| Formula | Space group | Case | Functional | Remark | Result |
|---|---|---|---|---|---|
| gas-phase reaction cod → cyclo[CH2CHCHCH2CHCHCHCH] + H2 | - | cod: 1,5-cyclooctadiene | RPBE//PBE0-D3(BJ) | the same calculation in ωB97M-V missed its lab check on main-group barriers | ΔH‡ at 298 K for one step 244.1 kJ/mol |
| single Ru adatom on Ru(0001) with 25% of the surface-layer atoms replaced by Ge | - | - | PBEsol | the same calculation in r2SCAN+rVV10 missed its lab check on metal adatoms; the added element's arrangement is assumed | atomic adsorption energy with respect to the isolated atom (negative means binding) -5.880 eV |
| O_i in a-InGaZnO4 | - | at a site where it rests at charge 0 as a peroxide ion, with O bonded to Zn at 2.05 Å, Ga at 2.07 Å, and O bonded to Ga at 1.95 Å, Zn at 2.10 Å, In at 2.28 Å | HSE06 (relaxed in HSE06) | a learned potential made the glass; not checked against measurements, and a related check on crystals missed; one site in one model | defect correlation energy U_eff -0.09 eV |
| CO2 adsorbed on hydroxylated monoclinic HfO2(-111), with 2.3 terminal OH and 2.3 bridging OH per nm² | - | coverage 0.76 per nm², reacted: CHO3 (with OH from the surface, on Hf) | r²SCAN+rVV10 | not checked against measurements; other products may be lower | energy of reactive adsorption from the gas phase, negative for exothermic adsorption -1.22 eV |
| Al(C2H5)3/NiAl(110) adsorption system (Al/Ni-terminated, 6.4 CO/nm² preadsorbed) | - | supercell area of 0.94 nm² | optB88-vdW//rev-vdW-DF2 | the same calculation in rev-vdW-DF2 missed its lab check on clean surfaces; it binds differently on the clean surface | adsorption energy difference from the bare surface (positive if weaker) 0.25 eV |
| amorphous indium gallium zinc oxide with an atomic ratio of In:Ga:Zn = 1:1:2 | - | O atom (neighbours Zn at 1.96 Å (which has 3 O), Zn at 2.07 Å (5 O), In at 2.11 Å (5 O), Zn at 2.16 Å (5 O), In at 2.63 Å (6 O); 2.66 Å from the defect) at interstitial H (charge -1; as H on metal; nearest metals Zn at 1.7 Å, Zn at 1.7 Å, Zn at 2.7 Å, In at 2.9 Å and Zn at 3.0 Å) | HSE06 on r²SCAN geometries | such values missed their lab check; a learned potential made the glass; usually not the lowest form at this charge | NQCC C_Q for ¹⁷O -1.16 MHz; EFG tensor asymmetry 0.49 |
| hydrolytic cleavage of the silicon–oxygen bond of the SiO2 model compound SiF3-OSiF3 by H3O⁺ in aqueous acid | - | 3 additional explicit water molecules, 1 M etchant, associative pathway, not the lowest path found | ωB97M-V/C-PCM//B3LYP-D4 | this method missed its lab check; the vibrations don't confirm a saddle; probably too high, as the hydronium must stay beside the bond | Gibbs free energy of activation ΔG‡ at 25 °C for the greatest climb from the reactants or any previously reached minimum 99.5 kJ/mol |
| clean TiN (100) facet | - | reaction MoCl5 → MoCl4* + Cl* at a full inhibitor layer of 1-hexyne (bound by BuCCH → C6H9* + ½ H2; 5.6 per nm²), less one molecule per cell,, surface cell area 1.78 nm², p = 10 Pa | transition-state theory on optB88-vdW//r²SCAN+rVV10 | not checked against measurements; from a constrained structure, not a true saddle; the adsorbed precursor is ionized, so this holds only at about one per cell; the inhibitors move aside, over an unknown barrier; the top may be a constrained point on the way into the layer; with estimated vibrations | Arrhenius activation energy referenced to the adsorbed state at 400 °C 0.64 eV; lg(k/s⁻¹) for the reaction starting from the adsorbed state, 400 °C 7.4 |
| hydroxyl-terminated α-Al2O3(0001) (15.3 μ-OH/nm²) | - | band of the symmetric Si-Cl stretch of Cl bonded to Si (mixed with the motion of the slab's own bonds; skeletal bend at Si bonded to three Cl and O; one mode per cell) at the reacting site after the step O-H* + SiCl4 → O-SiCl3* + HCl, 1.4 nm² surface cell | r²SCAN+rVV10 | the product may have lower forms; less sure, as it couples to atoms that were held | participation of the named motion in the band 41 % |
| amorphous indium gallium zinc oxide with an atomic ratio of In:Ga:Zn = 1:2:1 | - | Ga atom (bonded to 4 O; to 5 O without the defect; 2.27 Å from the defect) at an O vacancy (charge +2; the missing O was bonded to 2 Ga and 1 Zn; nearest metals Zn at 2.2 Å, Ga at 2.3 Å, Ga at 2.3 Å, Ga at 3.0 Å and Ga at 3.2 Å) | LAK on r²SCAN geometries | such values missed their lab check; a learned potential made the glass | C_Q (e²qQ/h) of ⁷¹Ga 21.2 MHz |
| the gas-phase dissociative electron attachment e⁻ + Ta(NMe2) → Ta⁻ + NMe2 | - | - | PBE0-D3(BJ)//ωB97X-D3(BJ) | not checked against measurements; an atom's spin-orbit lowering may be too small | thermodynamic threshold energy at 0 K 3.43 eV |
| gas-phase reaction Pt(CH3)2(CO)2 → Pt(CO)2 + C2H6 | - | - | r²SCAN-D4//PBE0-D3(BJ) | the same calculation in ωB97M-V missed its lab check on main-group barriers | ΔH‡ at 298 K for one step 184.8 kJ/mol |
| hydrogen-terminated Si(001)-2×1 surface with SB steps in the non-rebonded configuration | - | reaction H* + H* → H2(g) (recombinative desorption) at two neighbouring atoms of a step's edge (Ge-H and Ge-H), 4.73 nm² supercell | rev-vdW-DF2//r²SCAN+rVV10 | r2SCAN+rVV10 missed its lab check on barriers; a spin crossing wasn't calculated; a state with two lone dangling bonds may have a lower, spin-polarized form | activation energy 1.58 eV; reverse barrier height with respect to the products in their adsorbed state 0.05 eV |
| cubic indium phosphide | F-43m, no. 216 | vacancy on the P sublattice, charge +2, spin 1/2, about C3v symmetry, nucleus: In with 3 P at 2.51 Å, with the most spin, mean of 3 alike | r²SCAN on HSE06 geometries | this charge is never the stable one; the isotropic part lacks core polarization; in a test radical the isotropic part was over 25% off the all-electron value | A_iso(¹¹⁵In) 107 MHz; ¹¹⁵In dipolar hyperfine coupling T (A∥ = A_iso + 2T) 42.2 MHz |
| the reaction MoH2Cp2* + H* → MoH2(Cp)* + CpH* on Mo(321) | - | - | rev-vdW-DF2 | this method missed its lab check; only an estimate, as no saddle converged | ETS − EIS, with the reactants adsorbed separately as the initial state 1.69 eV |
| α-gallium nitride | - | As-on-Ga substitution, q = +2, defect density 1×10²⁰ cm⁻³, without phonon-carrier scattering, orientational average | r²SCAN + T-matrix and Boltzmann transport | this method missed its lab check on dopants that give free carriers; the defect's scattering is probably a little low | lattice thermal conductivity κL at room temperature including only the force-constant perturbation of the defect 175 W/mK |
| N_O in amorphous Ga-Zn oxide (Ga:Zn = 1:5) | - | original O-site coordination: 1 Ga + 2 Zn at 1.81, 1.86 and 1.92 Å, respectively | HSE06 (relaxed in HSE06) | a learned potential made the glass; not checked against measurements, and a related check on crystals missed; the RPA puts such levels lower in energy; one site in one model; includes a lasting rearrangement of the glass | transition level ε(-/+) measured down from the CBM 0.53 eV |
| OH-terminated amorphous SiO2 (4.1 OH nm⁻²) | - | reaction O-H* + Hf(OiPr)4 → O-Hf(OiPr)3* + iPrOH (Hf(OiPr)4 = tetraisopropoxohafnium), surface cell area 1.45 nm² | r²SCAN+rVV10 | one patch of a glass that a learned potential made; the slab has a lower form | dTS(H–O) of the bond formed in the reaction 1.31 Å; dTS(Hf–O) of the bond formed in the reaction 2.34 Å; O–H separation at the saddle point for the bond that breaks 1.12 Å; Hf–O separation at the saddle point for the bond that breaks 2.19 Å; minimum possible magnitude of the transition state's imaginary frequency 239 1/cm; zero-point energy of the transition state less that of the separated reactants 0.00 eV |
| fcc-Cu(111)/P63/mmc-Al3Ir(11-20) interface | - | stacking listed from the bottom, 21:2 coincidence supercell, up to 2.6% strain, close-packed rows aligned | r²SCAN | an idealized interface | interlayer spacing between the lower Cu and the upper Al3Ir 2.19 Å; d_min(Cu–Al) across the lower Cu/upper Al3Ir interface 2.39 Å; d_min(Cu–Ir) across the lower Cu/upper Al3Ir interface 2.59 Å |
| gas-phase reaction PEt2 → PEt + Et | - | - | ωB97M-V//PBE0-D3(BJ) | - | bond dissociation enthalpy at 298 K 280.9 kJ/mol; ΔG_rxn at 298 K and 1 bar 225 kJ/mol; ΔG_rxn at 500 K and 1 bar 185 kJ/mol; ΔG_rxn at 700 K and 1 bar 145 kJ/mol |
| Zn_Ni defect 3.3 Å beneath the Ni/Si-terminated (010) surface of NiSi | - | shortest axis b, longest axis c | BEEF-vdW on rescaled rev-vdW-DF2 geometries | the same calculation in rev-vdW-DF2 missed its lab check on pure metals | substitution energy of Zn for Ni relative to solid Zn and ferromagnetic bulk Ni 2.02 eV; E_seg (vs. equivalent site 5.0 Å deep, negative when this site is preferred) -0.05 eV |
| wurtzite ZnO | - | (0001) film at 0% biaxial strain, single domain | r²SCAN | not checked against measurements; may be wrong, to judge by measurements | clamped-film piezoelectric coefficient d33,f along the film normal 5.70 pm/V |
| aqueous reaction HF + H8N4Si2 (SMILES N[Si]1(N)N[SiH2]N1) → SiF(NH2)2(NHSiH2NH2) | - | 1 molar in pure water, molecules treated as undissociated, explicit solvent omitted | LC-ωPBE-D3(BJ)/SMD//B3LYP-D4 | checked against only a few measurements; the continuum hydrates HF too weakly | Gibbs free energy of reaction at 25 °C -127.0 kJ/mol |
| oxygen interstitial defect in a-Ga-Zn-O, Ga/Zn = 5/1 | - | at a site where it rests at charge 0 as a peroxide ion, with O bonded to Ga at 1.84 Å, and O bonded to Ga at 1.87 Å, Ga at 1.93 Å | r²SCAN | a learned potential made the glass; not checked against measurements, and a related check on crystals missed; a single hole may be bound too weakly; one site in one model; a lower form of another sort isn't counted | transition level ε(-/0) measured down from the CBM 1.23 eV; transition level ε(2-/-) measured down from the CBM 1.62 eV; transition level ε(-/0) measured from the VBM 0.93 eV; transition level ε(2-/-) measured from the VBM 0.55 eV |